First-principles data

optB88-vdW predicts that Re₂AgGa (P4/mmm) has a density of states within about 0.2 eV of the Fermi level of 0.883 states/eV per atom and a mean Fermi velocity of 4.408 10⁵ m/s. DFT-PBE predicts that Tl₄AsF (R3̄m) (+2% uniaxial deformation along [112̄0]) (remark: doubtful) has a density of states within about 0.2 eV of the Fermi level of 0.374 states/eV per atom.